Calculations on rhombohedral Ba₂La₂NiTe₂O₁₂ (R-3, #148) with r²SCAN+U yield an atomic volume of 13.7 Å³ per atom.
Calculations on MoNi6Al (P4/mmm) with r2SCAN meta-GGA yield an atomic volume of 11.3 Å³ per atom.